bare Ru(0001) surface, reaction AlCl3 → AlCl2* + Cl* at a full inhibitor layer of (dimethylamino)trimethylsilane (bound by SiMe3(NMe2) → SiC5H14N* + ½ H2; 1.9 per nm²), less one molecule per cell,, 1.57 nm² cell by rev-vdW-DF2//r2SCAN+rVV10 (remark: not checked against measurements) -> reaction energy (from the separated reactants to the adsorbed products) -2.83 eV
the reaction MoO(CH2CHCH2)* → Mo(CH2CHCH2)* + O* on Mo(321) by r2SCAN+rVV10//rev-vdW-DF2 (remark: this method puts whole depositions too far uphill) -> reaction energy (each species adsorbed separately) -0.18 eV